- TaN/Al₀.₇₅Sc₀.₂₅N/TaN stack in short circuit ((0001)-oriented wurtzite film, Ta-terminated (111) electrodes), 8 cation planes thick, ordered alloy with zigzag chains of the rarer cation, rock-salt TaN strained to fit the film, abrupt single-domain model: HSE06 band edges on the r²SCAN+rVV10 line-up (remark: this method missed its lab check; an electrode reconstructed) electron SBH at the interface on the tail side of the polarization vector 1.78 eV, n-type SBH (polarization into the interface) 2.03 eV, hole injection barrier at the electrode from which the polarization points away 3.26 eV, hole Schottky barrier height with polarization pointing toward the interface 3.01 eV
- a shorted capacitor of wurtzite GaN (0001) between N-ended NbN(111) electrodes, 8 cation planes thick, rock-salt NbN strained to fit the film, abrupt single-domain model: self-consistent HSE06 on r²SCAN+rVV10 geometries (remark: the same calculation in HSE06 missed its lab check; in GaN, electron barriers came out too high and hole barriers too low; a hybrid is unreliable in the metal) electron SBH at the interface on the tail side of the polarization vector 1.85 eV, n-type SBH (polarization into the interface) 1.42 eV, hole injection barrier at the electrode from which the polarization points away 1.42 eV, hole Schottky barrier height with polarization pointing toward the interface 1.85 eV
- MFM capacitor at 0 V (ferroelectric: tetragonal P4mm PbTiO₃ (001), both electrodes: Rh (001)), 17 cation planes thick, ending in PbO, fcc Rh strained to fit the film, abrupt single-domain model: r²SCAN+rVV10 (remark: the same calculation in HSE06 missed its lab check) electron SBH at the interface on the tail side of the polarization vector 1.03 eV, n-type SBH (polarization into the interface) 0.80 eV, hole injection barrier at the electrode from which the polarization points away 1.02 eV, hole Schottky barrier height with polarization pointing toward the interface 1.25 eV
- RhAl/Al₀.₆₇Sc₀.₃₃N/RhAl stack in short circuit ((0001)-oriented wurtzite film, Al-terminated (001) electrodes), 8 cation planes thick, ordered alloy with zigzag chains of the rarer cation, CsCl-type RhAl strained to fit the film, abrupt single-domain model: spin-polarized r²SCAN+rVV10 on geometries relaxed without spin (remark: the same calculation in HSE06 missed its lab check; the electrode is strained by up to 5.3%) electron SBH at the interface on the tail side of the polarization vector 0.46 eV, n-type SBH (polarization into the interface) 1.54 eV, hole injection barrier at the electrode from which the polarization points away 2.98 eV, hole Schottky barrier height with polarization pointing toward the interface 1.90 eV
- a shorted capacitor of polar (Pca21) ZrO2 (001) between RuAl(110) electrodes, 8 cation planes thick, CsCl-type RuAl strained to fit the film, abrupt single-domain model, polarization counted from cubic fluorite: RPBE on r²SCAN+rVV10 geometries (remark: the same calculation in HSE06 missed its lab check) electron SBH at the interface on the tail side of the polarization vector 1.39 eV, n-type SBH (polarization into the interface) 1.57 eV, hole injection barrier at the electrode from which the polarization points away 2.55 eV, hole Schottky barrier height with polarization pointing toward the interface 2.37 eV
- short-circuited MoN(0001)/ZrO₂(001)/MoN(0001) capacitor with a polar Pca2_1 film and Mo-terminated electrodes, 8 cation planes thick, NiAs-type MoN strained to fit the film, abrupt single-domain model, polarization counted from cubic fluorite: HSE06 band edges on the r²SCAN+rVV10 line-up (remark: this method missed its lab check; the electrode is strained by up to 7.6%) electron SBH at the interface on the tail side of the polarization vector 1.61 eV, n-type SBH (polarization into the interface) 2.31 eV, hole injection barrier at the electrode from which the polarization points away 3.94 eV, hole Schottky barrier height with polarization pointing toward the interface 3.23 eV
- a shorted capacitor of tetragonal (P42/nmc) Hf0.5Zr0.5O2 (100) between Mo(110) electrodes, 8 cation planes thick, ordered alloy, clamped to the polar phase's lattice, pseudocubic indices, fourfold axis in the plane along the polar phase's long axis, bcc Mo strained to fit the film, abrupt single-domain model: TASK on r²SCAN+rVV10 geometries (remark: the same calculation in HSE06 missed its lab check) mean electron SBH of the two contacts 1.40 eV, mean Schottky barrier for holes at the two interfaces 4.12 eV
- a shorted capacitor of wurtzite GaN (0001) between N-ended WN(0001) electrodes, 8 cation planes thick, NiAs-type WN strained to fit the film, abrupt single-domain model: PBEsol in Quantum ESPRESSO on r²SCAN+rVV10 geometries (remark: the same calculation in HSE06 missed its lab check; an electrode reconstructed; in GaN, electron barriers came out too high and hole barriers too low) electron SBH at the interface on the tail side of the polarization vector 1.23 eV, n-type SBH (polarization into the interface) 1.31 eV, hole injection barrier at the electrode from which the polarization points away 0.71 eV, hole Schottky barrier height with polarization pointing toward the interface 0.63 eV